formula  symmetry  case  method  remark  result
ZnCd2Hg4STe6  Cm  -  Stillinger-Weber (force field)  -  volume 32 Å³/atom
Li2US3 (lithium uranium sulfide)  #12  neutral Li vacancy (site 2 of 3), 36-atom supercell  GGA-PBEsol  -  theoretical gap between filled and empty levels 0.000 eV
thallium nitrite  #152  -  r²SCAN  -  volume 16 Å³/atom
NbSe5  Cmcm  sheet, 3 layers  HISS  doubtful  work function 4.4 eV
Ca-Ag-In compound Ca2AgIn8  #123  neutral In interstitial, vs. pure elements, 44 atoms/cell  GGA-PBEsol  doubtful  formation energy 0.3 eV
CrAl2  I41/amd  -  LDA  doubtful: it includes the strain energy of another functional's geometry  formation energy 0.0 eV/atom
RuCo2CuAl4  R-3m  neutral Al vacancy (next to 4 Co, 3 Cu and 1 Ru), 32-atom cell  optPBE-vdW  -  density of states within about 0.4 eV of the Fermi level 0.554 states/eV per atom
calcium metagermanate perovskite  #62  Se-for-O substitution (4-fold site), 1-in-24 replacement  HSE  -  substitution energy 6.2 eV